DFT results

formula & case & functional & remark & ionization potential [eV] \\
\hline
PbAt$_{2}$ & two-dimensional structure, untwisted bilayer, At over a subsurface At site of the other layer & TASK & - & 6.1 \\
Te2As2S & sheet & HSE06+D3 & - & 5.1 \\
scandium selenide (Sc$_{2}$Se$_{3}$) & two-dimensional structure, bilayer, parallel stacking, Se over Sc & HSE06+D3 & - & 7.0 \\
SrH$_{2}$S$_{2}$ & two-dimensional structure, double layer, interlayer rotation 180°, H at the S top site & HSE06+D3 & - & 6.0 \\
BSe & two-dimensional structure, bilayer, parallel stacking, Se over B & MS-B86bl & - & 5.5 \\
ordered Sn$_{0.5}$Ge$_{0.5}$Te & two-dimensional structure, bilayer, parallel stacking, Sn over Te & vdW-DF2 & doubtful & 4.8 \\
CaMgSbI & sheet, two layers, turned 180°, I over Ca & DFT-LDA & - & 5.5 \\
SiS$_{2}$ & two-dimensional structure, 180°-twisted bilayer, S-on-S stacking & r2SCAN+D3(BJ) & - & 6.7 \\
calcium indium sulfide (Ca$_{2}$In$_{2}$S$_{5}$) & two-dimensional structure & DFT-LDA & - & 5.8 \\
GeP & two-dimensional structure & r2SCAN+D3(BJ) & - & 6.0 \\
tin mercury selenide (SnHgSe$_{2}$) & two-dimensional structure, bilayer, 0° twist, Se at the hollow site & r2SCAN+D3(BJ) & doubtful & 4.2 \\
SiP & two-dimensional structure, double layer, interlayer rotation 180°, P at the Si top site & DFT-LDA & - & 5.6 \\
HfSSe & two-dimensional structure, bilayer, parallel stacking, Se over Hf & DFT-LDA & doubtful & 5.7 \\
Pb2Bi2S5 & sheet, two layers, parallel, S over Bi & HSE06 hybrid DFT & doubtful: the run may have ended in a false, metastable or unconverged electronic or spin state & 6.5 \\
PbZnSeTe & sheet, two layers, parallel, Se over Zn & r2SCAN+D3(BJ) & doubtful & 5.6 \\
ZrSeHI & two-dimensional structure, double layer, interlayer rotation 180°, Se at the I top site & HLE17 & doubtful & 4.5 \\
CaTlSCl & two-dimensional structure, double layer, interlayer rotation 180°, Tl at the S top site & rev-vdW-DF2 & doubtful & 7.1 \\
ordered Ga$_{0.5}$Al$_{0.5}$Se$_{0.5}$S$_{0.5}$ & two-dimensional structure, 180°-twisted bilayer, Se-on-Se stacking & HISS & doubtful & 5.7 \\
NbS$_{2}$H & two-dimensional structure & HSE06+D3 & - & 7.2 \\
LuOBr & two-dimensional structure, bilayer, parallel stacking, Br over O & HSE06+D3 & - & 8.0 \\
nickel oxide (NiO$_{2}$) & two-dimensional structure, 180°-twisted bilayer, O-on-O stacking & rVV10 & - & 8.2 \\
cadmium bromide (CdBr$_{2}$) & two-dimensional structure, untwisted bilayer, Br over a subsurface Br site of the other layer & r2SCAN+D3(BJ) & - & 7.6 \\
VSe2H & sheet, two layers, turned 180°, Se over H & HSE06+D3 & - & 6.0 \\
LaFI2 & sheet, two layers, parallel, I over La & DFT-LDA & - & 6.7 \\